A Cl atom (bonded to Cl, and to O of the surface) of intact adsorbed Cl2 on bare, unpassivated amorphous InGaZnO4 (adsorbate coverage of 0.86 per nm²) was studied in r2SCAN on r2SCAN+rVV10 geometries (remark: one small patch, and a learned potential made the glass; partly dissociated, with a bond stretched by over 18%; at best metastable, as a reacted form is lower), where its ground-state Bader charge of Cl equals 0.03 e.
Within transition-state theory on ωB97M-V//r2SCAN+rVV10, the reaction PhSH → SPh* + H* (by S-H scission, opening one of the surface's Si-O bonds; PhSH = benzenethiol) on methylated amorphous SiO2 (a model of SiOCH), with 2.8 Si-CH3 and 1.4 OH per nm² (1.45 nm² cell, gas at 10 Pa) (remark: r2SCAN+rVV10 missed its lab check on sticking probabilities; one patch of a glass that a learned potential made; the saddle may be that of another motion; the slab may have a lower form; with estimated vibrations) is found to have a log10(net TOF / s⁻¹) at 150 °C, without competing reactions of -18.4, a log10(net TOF / s⁻¹) at 250 °C, without competing reactions of -15.1, a log10(net TOF / s⁻¹) at 350 °C, without competing reactions of -12.8 and a log10(net TOF / s⁻¹) at 450 °C, without competing reactions of -11.2.